Simulation summary

optB88-vdW//rev-vdW-DF2 gives SiHBr2 adsorbed on the Si-terminated HfSi(210) surface (b < c < a) (remark: the same calculation in rev-vdW-DF2 missed its lab check; some starts fell apart, so it may be short-lived) a formation energy E_f with respect to gaseous HBr, SiH4 and H2 of -3.54 eV. optB88-vdW//rev-vdW-DF2 predicts that cyclic CH(O)CHCHCHCHCH adsorbed on the Ru(0001) surface (remark: the same calculation in rev-vdW-DF2 missed its lab check) has a formation energy E_f with respect to gaseous H2O, CH4 and H2 of 4.71 eV. optB88-vdW//rev-vdW-DF2 gives adsorbed SiBrCl on the Si termination of C49-TiSi2(021) (indexed with a < c < b) (remark: the same calculation in rev-vdW-DF2 missed its lab check; some starts fell apart, so it may be short-lived) an E_form using HCl, SiH4, HBr and H2 gases as references of -2.37 eV. HSE06 (relaxed in HSE06) gives O at an interstitial site in amorphous In-Zn oxide (In:Zn = 1:2 at. ratio) (at a site where it rests at charge 0 as a peroxide ion, with O bonded to In at 2.23 Å, In at 2.32 Å, and O bonded to In at 2.19 Å, In at 2.29 Å, In at 2.41 Å, Fermi level at the conduction band minimum, against ½O2) (remark: a learned potential made the glass; not checked against measurements, and a related check on crystals missed; one site in one model) a defect formation energy E^f[X^q] for q = 0 of 0.81 eV, a defect formation energy E^f[X^q] for q = -1 of 0.40 eV and a defect formation energy E^f[X^q] for q = -2 of -0.67 eV. DD-PBE0 gives the N_O defect in a-In-Ga-Zn-O with a cation ratio of In:Ga:Zn = 2:1:1 (O site with bonds to Ga (1.86, 1.90 Å) and In (2.05 Å) before defect formation, εF at the CBM, μ = ½E(N2) and ½E(O2)) (remark: a learned potential made the glass; not checked against measurements, and a related check on crystals missed; a single hole may be bound too weakly; one site in one model) a defect formation energy E^f[X^q] for q = 0 of 4.37 eV. HSE06 hybrid DFT predicts that Cl_O in amorphous In-Ga oxide (In:Ga = 3:1) (O site with bonds to Ga (1.84, 1.88 Å) and In (2.18 Å) before defect formation, εF at the CBM, μ = ½E(Cl2) and ½E(O2)) (remark: a learned potential made the glass; not checked against measurements; one site in one model) has a defect formation energy E^f[X^q] for q = +1 of 2.25 eV. r2SCAN+rVV10//rev-vdW-DF2 predicts that BOC(CF3)(CHC(CF3)(O)) on Ir(111) (remark: the same calculation in rev-vdW-DF2 missed its lab check) has a formation energy w.r.t. BH3(g), H2O(g), CH4(g), HF(g) and H2(g) of 6.29 eV. r2SCAN+rVV10//rev-vdW-DF2 predicts that CH3CHCH adsorbed on Al-terminated γ-TiAl(110) (remark: the same calculation in rev-vdW-DF2 missed its lab check; the slab's lower magnetic state isn't used) has a formation energy with CH4(g) and H2(g) as reference states of 2.73 eV.